First-principles data

Task: estimate the r2SCAN+rVV10 result for a short-circuited asymmetric capacitor of tetragonal BaTiO₃ (001) (P4mm) on SrRuO₃(001) with SrO termination, topped by Au(001) (17 cation planes thick, ending in TiO2, cubic perovskite SrRuO3 and fcc Au strained to fit the film, abrupt single-domain model, polarized away from the top interface, reached by spontaneous reversal from the opposite polarity, at the interface that the polarization points away from) (remark: not checked against measurements).
Answer: number of contacts per unit area between film O and electrode Au atoms 12.7 per nm², length of the shortest contact between oxygen in the film and gold in the electrode 2.40 Å, mean separation of film O and electrode Au atoms in contact across the interface 2.40 Å, number of contacts per unit area between film Ti and electrode Au atoms 25.4 per nm², length of the shortest contact between titanium in the film and gold in the electrode 3.21 Å and mean separation of film Ti and electrode Au atoms in contact across the interface 3.21 Å